First-principles data

Sc2NCl2 (space group P-3m1) was studied in r2SCAN+rVV10, for the best-conducting or the mean polarisation, where its threshold energy for interband transitions to give ε″ = 1 (most conductive or averaged polarisation) equals 1.00 eV and its lowest plasmon energy for the most conductive or the average polarisation equals 1.92 eV.

SrAlSn (space group #156) was studied in r2SCAN, for the best-conducting or the mean polarisation, where its threshold energy for interband transitions to give ε″ = 1 (most conductive or averaged polarisation) equals 0.58 eV.

SrGaSi (space group P-6m2) was studied in r2SCAN, for the best-conducting or the mean polarisation, where its threshold energy for interband transitions to give ε″ = 1 (most conductive or averaged polarisation) equals 0.75 eV and its lowest plasmon energy for the most conductive or the average polarisation equals 12.80 eV.

RbSe (space group P63/m) was studied in r2SCAN, for the best-conducting or the mean polarisation, where its threshold energy for interband transitions to give ε″ = 1 (most conductive or averaged polarisation) equals 3.49 eV and its lowest plasmon energy for the most conductive or the average polarisation equals 1.87 eV.

Within r2SCAN, for the best-conducting or the mean polarisation, 1H-CaAlSi is found to have a threshold energy for interband transitions to give ε″ = 1 (most conductive or averaged polarisation) of 0.96 eV and a lowest plasmon energy for the most conductive or the average polarisation of 0.96 eV.

Within r2SCAN, for the best-conducting or the mean polarisation, Sc2SnC MAX phase is found to have a threshold energy for interband transitions to give ε″ = 1 (most conductive or averaged polarisation) of 0.56 eV and a lowest plasmon energy for the most conductive or the average polarisation of 13.99 eV.

TlBa2TeO6 (space group R-3) was studied in r2SCAN, for the best-conducting or the mean polarisation, where its threshold energy for interband transitions to give ε″ = 1 (most conductive or averaged polarisation) equals 1.99 eV and its lowest plasmon energy for the most conductive or the average polarisation equals 1.23 eV.

Pt2ScTe4I (space group P3m1) was studied in r2SCAN+rVV10, for the best-conducting or the mean polarisation, where its threshold energy for interband transitions to give ε″ = 1 (most conductive or averaged polarisation) equals 0.43 eV.

BaThPd2P2 (space group P63/mmc) was studied in r2SCAN, for the best-conducting or the mean polarisation, where its threshold energy for interband transitions to give ε″ = 1 (most conductive or averaged polarisation) equals 0.40 eV.

Sc2TiN3 (space group #164) (wavelength: 633, thickness: 10) was studied in PBEsol, for the best-conducting or the mean polarisation, where its threshold energy for interband transitions to give ε″ = 1 (most conductive or averaged polarisation) equals 0.54 eV.

Within r2SCAN+D4, for the best-conducting or the mean polarisation, Zr2BCl2 (space group P-3m1) is found to have a threshold energy for interband transitions to give ε″ = 1 (most conductive or averaged polarisation) of 1.13 eV and a lowest plasmon energy for the most conductive or the average polarisation of 6.18 eV.

Within r2SCAN, for the best-conducting or the mean polarisation, SrGaSn (space group #156) is found to have a threshold energy for interband transitions to give ε″ = 1 (most conductive or averaged polarisation) of 0.62 eV and a lowest plasmon energy for the most conductive or the average polarisation of 11.87 eV.